Q: What does PBEsol on HSE06 geometries give for Ga on Zr's site next to a vacancy of O in monoclinic ZrO2 [P21/c] (charge +2, spin 1/2, on the O site with 3 Zr at a mean 2.09 Å, about C1 symmetry, nucleus: O with 1 Ga at 1.92 Å and 2 Zr at 2.07 to 2.20 Å, 2.57 Å from the atom with the most spin)?
A: The isotropic ¹⁷O hyperfine coupling a is -12.6 MHz, the axial ¹⁷O hyperfine coupling b (A∥ = a + 2b) is -19.2 MHz, the quadrupole coupling eQVzz/h of ¹⁷O is -3.21 MHz and the net spin on the atom (in its Voronoi cell) is 0.122 electrons.

Task: estimate the HISS result for Ta_i in beta-silicon nitride (net spin 2 μB at charge +1 and 1 μB at charge 0).
Answer: mass-weighted displacement ΔQ between the charge states (+1/0) 1.02 amu^½ Å and largest displacement of an atom between the charge states (+1/0) 0.07 Å

Task: estimate the HSE06 result for the (Al_Zn + Li_Zn) complex in monoclinic IGZO [P2/m, #10] (Ga and Zn ordered in rows, charge +1, spin 1/2, about C1 symmetry, nucleus: Ga with 4 O at 1.84 to 1.89 Å, 2.63 Å from the atom with the most spin) (remark: the isotropic part lacks core polarization).
Answer: isotropic ⁶⁹Ga hyperfine coupling a -42.0 MHz and axial ⁶⁹Ga hyperfine coupling b (A∥ = a + 2b) -0.65 MHz

Task: estimate the PBEsol ΔSCF on r²SCAN+rVV10 geometries result for a Cl atom (bonded to Si of the surface) of reacted SnCl4 (split into Cl3Sn (on Si) and Cl (on Si)) on silicon (100) surface (2×1) whose dimers each carry one hydrogen atom and one OH group, with all the groups on the same side of the row (coverage 0.85 per nm²) (remark: its lab check passed, but had no case like this; the surface is metastable, as it has a lower form; other products may be lower).
Answer: core-level Cl 2p3/2 binding energy (from the vacuum level of the adsorbate-free surface, calibrated to one measured line) 203.66 eV

Task: estimate the HSE06 on r²SCAN geometries result for an O atom (bonded to 3 In; to 4 In without the defect; 2.59 Å from the defect) at an O vacancy (charge +2; the missing O was bonded to 2 In and 1 Zn; nearest metals Zn at 2.1 Å, In at 2.5 Å, In at 2.5 Å, Zn at 2.6 Å and In at 3.4 Å) in amorphous In-Zn-O with In:Zn = 5:1 (remark: such values missed their lab check; a learned potential made the glass).
Answer: quadrupole coupling C_Q of ¹⁷O 5.53 MHz

Q: What does r²SCAN on HSE06 geometries give for the (Al_Hf + W_Hf) complex in ordered Hf0.5Zr0.5O2 [Pc, #7] (polar orthorhombic phase, Hf and Zr in alternate (001) planes, charge -2, spin 3/2, about C1 symmetry, nucleus: Hf with 7 O at 2.03 to 2.27 Å, 3.41 Å from the atom with the most spin)?
A: The net spin on the atom (in its Voronoi cell) is 0.009 electrons.

Q: What does HSE06 give for N_O with added H near the a-Al2O3/a-InGa3Zn2O8 interface (0.2 Å into the amorphous InGa3Zn2O8 from interface 1) (remark: one site in one model; the passivant doesn't stay bonded at the defect; its depth differs with its charge)?
A: The net spin moment (charge state +3) is 1 μB and the largest Hirshfeld spin of one atom, on N (charge state +3) is 0.61 μB.

Task: estimate the ωB97M-V//ωB97X-D3(BJ) result for the gas-phase ligand exchange MoOF4 + CH3CH(CH3)OH → MoO(CH3CH(CH3)O)F3 + HF (remark: this method missed its lab check on transition metals' reaction enthalpies).
Answer: reaction enthalpy at 298 K -10.2 kJ/mol, Gibbs energy of reaction at 100 °C and 1 bar 0.6 kJ/mol, Gibbs energy of reaction at 200 °C and 1 bar 4.2 kJ/mol, Gibbs energy of reaction at 300 °C and 1 bar 7.7 kJ/mol and Gibbs energy of reaction at 400 °C and 1 bar 11.3 kJ/mol

Task: estimate the r2SCAN result for polar Pca2₁ Hf0.5Zr0.5O2 containing Lu on 6.25% of cation sites together with compensating O-site vacancies on 1.56% of O sites (clamped to the polar phase's (001) plane at +2% biaxial strain, in its own lowest orientation, one quasi-random Hf15Zr15Lu2O63 cell) (remark: not checked against measurements).
Answer: shortest edge of the pseudocubic cell 5.007 Å, middle edge of the pseudocubic cell 5.163 Å and longest edge of the pseudocubic cell 5.377 Å

Task: estimate the transition-state theory with Eckart tunneling on ωB97M-V//ωB97X-D3(BJ) result for the gas-phase formation of NbClF4 and SiF(CH3)3 from NbF5 and SiCl(CH3)3 via ligand exchange (remark: not checked against measurements).
Answer: log10 of the reaction probability per collision (100 °C, high-pressure limit) -10.6, log10 of the reaction probability per collision (200 °C, high-pressure limit) -9.5, log10 of the reaction probability per collision (300 °C, high-pressure limit) -8.8 and log10 of the reaction probability per collision (400 °C, high-pressure limit) -8.2

Q: What does DD-r²SCAN give for the (F_O + Zr_Sc) complex in cubic scandium oxide [Ia-3, #206] (in its lowest form at each charge) (remark: the supercell may bias an open shell's anisotropy; not checked against measurements)?
A: The lowest principal value of the elastic dipole (positive if it expands the crystal) (charge -1, Fermi level at the valence band top) is 10.1 eV, the middle principal value of the elastic dipole (positive if it expands the crystal) (charge -1, Fermi level at the valence band top) is 11.0 eV and the highest principal value of the elastic dipole (positive if it expands the crystal) (charge -1, Fermi level at the valence band top) is 13.2 eV.

Task: estimate the HSE06-D3(BJ)//r²SCAN+rVV10 result for the etch step *AlCl + HCl(g) → *AlCl-Cl + H (on 1 N), where Cl is shared with Al (HCl splitting its H-Cl bond; once the site has reacted with 1 HCl) on AlN(10-10) (clean surface) (0.93 nm² cell) (remark: not checked against measurements; a barrierless path may exist; a higher saddle may lie on the way; other bonds change too; the molecule first splits at other atoms; the product isn't quite the equation's; the saddle covers only a later part of the step; the saddle covers only part of the step).
Answer: reverse barrier 0.06 eV

Q: What does HSE06-D3(BJ)//r²SCAN+rVV10 give for the etch step HCl(g) → Cl (on 1 Al) + H (on 1 OH) (HCl splitting its H-Cl bond, starting over Al and O) on alpha-Al2O3(1-102) bearing 4.1 terminal OH/nm² and 4.1 bridging OH/nm² (1.22 nm² cell)?
A: The calculated gap of the thin slab with its surface states (before the step) is 6.15 eV, the highest occupied level of the slab (before the step, relative to vacuum) is -7.38 eV, the lowest unoccupied level of the slab (before the step, relative to vacuum) is -1.23 eV and the calculated gap of the thin slab with its surface states (with the products adsorbed) is 6.04 eV.

Q: What does HSE06 give for the (N_O + v_Ga) complex in β-gallium oxide (on the Ga site with 4 O neighbours at a mean 1.84 Å and the O site with 3 Ga neighbours at a mean 1.87 Å, net spin 1 μB at charge -1 and 0 μB at charge -2, in a metastable form at charge -2) (remark: one charge is never the lowest (negative U); the host also self-traps holes; such barriers missed their lab check, and real ones can be far lower)?
A: The classical capture barrier from the configuration-coordinate curves (hole capture at charge -2) is 1.72 eV and the Marcus capture barrier (hole capture at charge -2) is 0.73 eV.

Q: What does r²SCAN+rVV10 give for a neutral Al atom on Si's site in clean Si(001)-2×1, strained by +1.5% in its plane (2.44 nm² cell) (remark: a bare dimer is flat rather than buckled in some state; includes a rearrangement of the surface; on this stretched face a flat dimer may be lower)?
A: The mean length of the Al atom's bonds to the host (in the fourth atomic layer (under a dimer row)) is 2.49 Å.

Task: estimate the r²SCAN+rVV10 result for one Cl2 molecule in GeS2 glass (at one cell's bottleneck, centred 2.57 Å from the nearest atom of the undisturbed glass, closest contact Cl to S 2.83 Å) (remark: a learned potential made the glass; for the intact gas, which may also react with the glass).
Answer: length of the hop over the barrier 1.0 Å, largest net move of an atom of the glass in the hop over the barrier 0.5 Å, barrier of that single hop from its shallower side (at coarser settings) 0.38 eV and barrier of that single hop from its deeper side (at coarser settings) 0.43 eV

Q: What does r2SCAN give for tetragonal ruthenium dioxide(101) [P4_2/mnm, #136] (rutile-type structure, 15.3 Å slab, relaxed in the 1×1 cell, cut between atomic planes 0.99 Å apart, with O outermost on both sides, for the O atom 1.48 Å below the outermost atom)?
A: The outward displacement from the bulk site is 0.00 Å, the lateral displacement from the bulk site is 0.04 Å, the Bader charge is -0.97 e and the shortest O-Ru distance is 1.963 Å.

Q: What does PBEsol + non-self-consistent spin-orbit coupling on rescaled r²SCAN geometries give for a freestanding 2.9-nm-thick (0001)-oriented thin film of hexagonal rhenium [P6_3/mmc, #194] (13 atomic layers, 300 K, current along [1-100]) (remark: not checked against measurements; a lower magnetic state may have been missed)?
A: The ballistic conductance per width (Fermi level shifted by -0.2 eV) is 43.2 G₀/nm, the ballistic conductance per width (Fermi level shifted by -0.1 eV) is 41.0 G₀/nm, the ballistic conductance per width (Fermi level shifted by +0.1 eV) is 36.7 G₀/nm and the ballistic conductance per width (Fermi level shifted by +0.2 eV) is 35.7 G₀/nm.

Task: estimate the rev-vdW-DF2//r²SCAN+rVV10 result for the removal of one surface atom as Au(g) on initially clean Au(100) after adsorption of 0.7 H atoms per nm² (1.34 nm² cell) (remark: not checked against measurements; an upper bound).
Answer: removal energy (at the easiest site found, with any ligands taken from the surface) 3.95 eV

Q: What does r2SCAN give for the Σ3 (55-1)/(117)[1-10] asymmetric tilt grain boundary in fcc Cu (pulled along its normal at 0 K with the lateral lattice held, 53-site bicrystal 2.5 Å across at its narrowest with boundaries 13 Å apart, 450 eV cutoff) (remark: a rearranged structure's, as its atoms slid first)?
A: The mean lateral stress (at the highest normal stress, tension positive) is 11.8 GPa and the shear stress on the boundary plane (at the highest normal stress) is 0.8 GPa.

Task: estimate the r²SCAN+rVV10 result for wurtzite GaN with Be on 25% of the cation sites and Ge on 25% of the cation sites (stress-free, one quasi-random Ga24Be12Ge12N48 cell).
Answer: mean Born effective charge of Ga (perpendicular to c) 2.62 e, mean Born effective charge of Ga (along c) 2.75 e, mean Born effective charge of Be (perpendicular to c) 1.84 e, mean Born effective charge of Be (along c) 1.91 e, mean Born effective charge of Ge (perpendicular to c) 3.07 e and mean Born effective charge of Ge (along c) 3.30 e

Q: What does r²SCAN on HSE06 geometries give for the (Mg_In + Sn_In) complex in bixbyite indium oxide [Ia-3, #206] (charge +1, spin 1/2, on the In site with 6 O at a mean 2.18 Å and the In site with 6 O at a mean 2.19 Å, about C1 symmetry, nucleus: Sn with 6 O at 2.06 to 2.10 Å, part of the defect, 5.13 Å from the atom with the most spin) (remark: the isotropic part lacks core polarization)?
A: The isotropic ¹¹⁹Sn hyperfine coupling a is 5.61 MHz and the axial ¹¹⁹Sn hyperfine coupling b (A∥ = a + 2b) is -0.29 MHz.

Q: What does r2SCAN give for Mn_Al at the Al-terminated θ-CuAl2(001)/TiN(001) coincidence interface (one solute atom per 0.72 nm², matched at 1:4 surface cells, rotated by 0°, TiN strained by 0.3% and 0.3%) (remark: this method missed its lab check; an idealized interface, with no sites tried inside the TiN)?
A: The Rice-Wang change in the work of separation per solute atom (negative if embrittling) (solute on the TiN fracture surface) is 2.68 eV and the change in the work of separation per area (solute on the TiN fracture surface) is 0.60 J/m².

Task: estimate the PBEsol on r²SCAN geometries result for In on Ru's site in amorphous Ru46W28N26 (mean over sites) (remark: not checked against measurements; a learned potential made the glass; the glass settled further at some sites; only 2 sites gave a value).
Answer: substitution energy (against bulk In and bulk Ru) 0.45 eV